Calculated properties

PET-MAD-S 1.6 (machine-learned potential) predicts that Ga2Se2Te (space group I41md) (-1.5% biaxial strain in the (110) plane) has a lowest optical phonon at the zone centre (negative if imaginary) of 49.33 cm⁻¹.

MACE-MPA-0 (machine-learned potential) gives PdNiSi2 (space group Cm) a lowest optical phonon at the zone centre (negative if imaginary) of 118.2 cm⁻¹.